Computed values

Q: What does hybrid DFT (HSE06) give for Ni_Co in cubic HfCo4Ag (No. 216) (1 out of 16)?
A: The substitution energy is -0.3 eV.

Task: estimate the hybrid DFT (HSE06) result for Cd_Ga in tetragonal ZrNbGa (No. 139) (1 out of 10).
Answer: substitution energy 2.1 eV

Task: estimate the DFT-PBEsol result for B_C (site 1 of 3) in tetragonal TiHfCN (No. 99) (1 out of 12).
Answer: substitution energy 1.2 eV

Task: estimate the DFT-PBEsol result for Ta_Al in tetragonal nickel aluminate (No. 141) (1 out of 8).
Answer: substitution energy 1.3 eV

Task: estimate the PET-MAD-S 1.6 (machine-learned potential) result for Cd_Hg in monoclinic MgHgZnTe3 (No. 8) (1 out of 6).
Answer: substitution energy -0.8 eV

Task: estimate the r²SCAN+rVV10 result for Zn_Cd (site 1 of 2) in monoclinic ordered Cd0.5Hg0.5S0.5Se0.5 (No. 6) (1 out of 8).
Answer: substitution energy -0.2 eV

Task: estimate the PET-OMat-S (machine-learned potential) result for Zn_Ag in tetragonal AgAlSiSe4 (No. 82) (1 out of 5).
Answer: substitution energy -0.2 eV

Task: estimate the DFT (r2SCAN) result for P_Te in tetragonal Cu2HgSnTe4 (No. 121) (1 out of 16).
Answer: substitution energy 0.5 eV